compound & space group & system & theory & remark & result \\
\hline
amorphous mixed oxide of indium, gallium and zinc in the atomic proportions 1:3:2 & - & O atom (neighbours Ga at 1.86 Å (which has 4 O), Ga at 1.88 Å (4 O), Ga at 1.89 Å (4 O)), undefected host, quenched structure no. 4 & HSE06 ΔSCF on r2SCAN geometries & not checked against measurements; a learned potential made the glass & O 1s chemical shift in binding energy, referenced to the average of all O sites in the defect-free film 0.97 eV \\
β-Si3N4 (0001) surface without adsorbates & - & O atom (bonded to C, and to Si of the surface; accepting an H bond from O) of intact adsorbed acetylacetone (enol), adsorbed at a surface density of 0.67 × 10¹⁴ per cm² & PBEsol ΔSCF on r2SCAN+rVV10 geometries & not checked against measurements; the surface is metastable, as it has a lower form; at best metastable, as a reacted form is lower & O 1s XPS chemical shift from O bound to C in gas-phase acetylacetone (Hacac) 0.82 eV \\
a-HfO2/a-In3GaZn2O8 stack & - & O atom (bonded to 1 H at 0.97 Å, 2 Hf at 2.17 to 2.27 Å and 1 Zn at 2.22 Å; bonded to the added H; 1.2 Å into the amorphous HfO2 from the interface) at an O vacancy with added H (charge +1; 0.4 Å into the amorphous HfO2 from the interface) in a stack & PBEsol ΔSCF on HSE06 geometries & atoms' shifts narrowly missed their lab check; one small model of the interface; atoms move off their sites; the passivant doesn't stay bonded at the defect; includes this model's interface dipole & O 1s BE shift (reference: mean peak position inside the amorphous In3GaZn2O8, defect absent) 1.14 eV; initial-state (IS) core-level shift ΔEIS of O 1s, with the mean binding energy inside the defect-free amorphous In3GaZn2O8 taken as zero 0.38 eV; ΔBE(O 1s), final-state component, w.r.t. avg. BE inside defect-free a-In3GaZn2O8 0.76 eV \\
HfO4Si & I4_1/amd, #141 & H interstitial, charge +1, atom: O with 1 H at 1.00 Å, 1 Si at 1.71 Å and 2 Hf at 2.29 to 2.48 Å, 1.0 Å from the defect & r2SCAN ΔSCF & such values missed their lab check & O 1s BE shift vs. pristine crystal 2.81 eV; O 1s BE shift due to initial-state effects, relative to the perfect lattice 2.37 eV; screening contribution to the O 1s binding-energy shift with respect to the pristine crystal 0.44 eV \\
MgO & Fm-3m & F on O's site next to a vacancy of O, charge +1, atom: O with 6 Mg at 2.08 to 2.14 Å, 3.0 Å from the defect & HSE06 ΔSCF on r2SCAN geometries & such values missed their lab check & O 1s BE shift vs. pristine crystal 0.34 eV \\
adsorbate-free Rh(111) & - & O atom (bonded to S, and to Rh of the surface) of intact adsorbed SO2, adsorbed at a surface density of 1.01 × 10¹⁴ per cm² & PBEsol ΔSCF on r2SCAN+rVV10 geometries & not checked against measurements & chemical shift of the oxygen 1s binding energy relative to oxygen bonded to sulfur in SO2 vapour, corrected by adding the work function of the adsorbate-free surface -4.33 eV \\
alpha-quartz O2Si & - & Nb dopant on a Si site, charge +1, atom: O with 1 Si at 1.65 Å and 1 Nb at 1.83 Å, 1.8 Å from the defect & HSE06 ΔSCF on r2SCAN geometries & such values missed their lab check & O 1s BE shift vs. pristine crystal 1.04 eV \\
a-Al2O3/a-SiO2 stack & - & O atom (bonded to 3 Al at 1.78 to 1.85 Å; 2.5 Å from the defect's centre; 0.7 Å into the amorphous Al2O3 from the interface) at interstitial H (charge -1; 0.3 Å into the amorphous SiO2 from the interface) in a stack & r2SCAN ΔSCF on HSE06 geometries & atoms' shifts narrowly missed their lab check; one small model of the interface; includes a wider rearrangement of the stack; atoms move off their sites & O 1s core-level shift (CLS) referenced to the same atom in the defect-free cell -1.54 eV \\
Ga2O3 in the amorphous state & - & O atom (of a hydroxyl; neighbours Ga at 1.90 Å (which has 4 O), Ga at 1.91 Å (5 O); H at 1.014 Å; 1.01 Å from the defect) at an O vacancy holding two H (charge +2; as one H on metal and a hydroxyl; the missing O was bonded to 4 Ga; nearest metals Ga at 1.8 Å, Ga at 2.1 Å, Ga at 2.2 Å, Ga at 2.4 Å and Ga at 3.3 Å) & LAK ΔSCF on r2SCAN geometries & a learned potential made the glass; without the cell's charged background, about 0.2 eV higher per unit of positive charge & O 1s chemical shift in binding energy, referenced to the average of all O sites in the defect-free film 1.73 eV \\
amorphous mixed oxide of indium, gallium and zinc in the atomic proportions 3:1:1 & - & O atom (neighbours Ga at 1.83 Å (which has 4 O), Zn at 2.02 Å (4 O), In at 2.22 Å (5 O), In at 2.41 Å (6 O); 3.08 Å from the defect) at an O vacancy (charge +2; the missing O was bonded to 2 In, 1 Ga and 1 Zn; nearest metals Zn at 2.1 Å, In at 2.5 Å, In at 2.5 Å, Ga at 2.7 Å and In at 3.5 Å) & r2SCAN ΔSCF & not checked against measurements; a learned potential made the glass; includes a lasting rearrangement of the glass; without the cell's charged background, about 0.2 eV higher per unit of positive charge & O 1s chemical shift in binding energy, referenced to the average of all O sites in the defect-free film 0.38 eV \\
HfO2/Si(001) & - & O atom (bonded to 4 Hf at 2.07 to 2.42 Å; 4.0 Å from the defect's centre; 2.9 Å into the amorphous HfO2 from the interface) at a Si dangling bond (backed by three Si) with Sb in place of the Si (charge 0; 0.3 Å into the Si from the interface) in a stack & PBEsol ΔSCF on HSE06 geometries & atoms' shifts narrowly missed their lab check; one small model of the interface & O 1s core-level shift (CLS) referenced to the same atom in the defect-free cell -0.06 eV; O 1s core-level shift in the initial-state approximation, with respect to the same atom in the absence of the defect -0.03 eV; final-state (screening) contribution to the O 1s binding energy shift relative to the same atom in the defect-free structure -0.03 eV \\
amorphous mixed oxide of indium, gallium and zinc in the atomic proportions 3:2:1 & - & O atom (of those within 4 Å) whose 1s level changes most at an O vacancy holding one H (charge +1) & LAK ΔSCF on r2SCAN geometries & not checked against measurements; a learned potential made the glass; without the cell's charged background, about 0.2 eV higher per unit of positive charge; some sites include a lasting rearrangement of the glass & O 1s BE shift vs. the defect-free film's O mean (average of 6 sites) 0.77 eV; O 1s core-level shift (CLS) from the mean O 1s BE of the defect-free film, minimum across 6 sites -0.17 eV; O 1s BE shift vs. the defect-free film's O mean (highest of 6 sites) 1.57 eV \\
indium zinc oxide (amorphous, 1 In per 2 Zn) & - & O atom (neighbours Zn at 1.97 Å (which has 4 O), Zn at 1.98 Å (4 O), Zn at 2.00 Å (4 O), Zn at 2.02 Å (4 O)), undefected host, quenched structure no. 1 & r2SCAN ΔSCF & not checked against measurements; a learned potential made the glass & O 1s chemical shift in binding energy, referenced to the average of all O sites in the defect-free film 0.49 eV \\
bare, unpassivated (110) NiAl & - & O atom (bonded to C) of intact adsorbed CO, adsorbed at a surface density of 1.08 × 10¹⁴ per cm² & PBEsol ΔSCF on r2SCAN+rVV10 geometries & not checked against measurements & chemical shift of the oxygen 1s binding energy relative to oxygen bonded to carbon in CO vapour, corrected by adding the work function of the adsorbate-free surface -5.49 eV \\
amorphous mixed oxide of indium, gallium and zinc in the atomic proportions 5:1:6 & - & O atom (of a hydroxyl; neighbours Zn at 2.02 Å (which has 4 O), In at 2.13 Å (5 O), In at 2.52 Å (6 O); H at 1.014 Å; 1.01 Å from the defect) at interstitial H (charge +1; as a hydroxyl; nearest metals Zn at 2.5 Å, In at 2.5 Å, Ga at 2.6 Å, Zn at 2.7 Å and Zn at 3.0 Å) & r2SCAN ΔSCF & a learned potential made the glass; includes a lasting rearrangement of the glass; without the cell's charged background, about 0.2 eV higher per unit of positive charge & O 1s chemical shift in binding energy, referenced to the average of all O sites in the defect-free film 1.16 eV \\
InGaZnO4 in the amorphous state & - & O atom (neighbours Ga at 1.86 Å (which has 4 O), Zn at 1.97 Å (3 O), In at 2.06 Å (5 O); 2.23 Å from the defect) at an O vacancy (charge 0; the missing O was bonded to 2 Ga and 1 Zn; nearest metals In at 2.1 Å, Zn at 2.1 Å, Ga at 2.2 Å, Ga at 2.9 Å and In at 3.2 Å) & LAK ΔSCF on r2SCAN geometries & not checked against measurements; a learned potential made the glass & O 1s chemical shift in binding energy, referenced to the average of all O sites in the defect-free film 0.13 eV \\